KLi2NbS4(101) [I-42m, no. 121], against: InP / r²SCAN+rVV10 (remark: about 1.5 eV more on a face of like energy) / semilocal ionisation energy: 5.28 eV / semilocal electron affinity: 2.89 eV
Li6Cd2ZnSi3Se12(010) [Pmn21, no. 31], against: water / r²SCAN+rVV10 / semilocal ionisation energy: 5.83 eV / semilocal electron affinity: 3.35 eV
DyLuCu2O4(10-14) [R-3m, no. 166], against: GaAs / r²SCAN+rVV10 (remark: 4f levels left out) / semilocal ionisation energy: 4.73 eV / semilocal electron affinity: 1.98 eV
Ba2SrZrW2O5N4(010) [Cc, no. 9] / r²SCAN+rVV10 / semilocal ionisation energy: 1.41 eV / semilocal electron affinity: 0.20 eV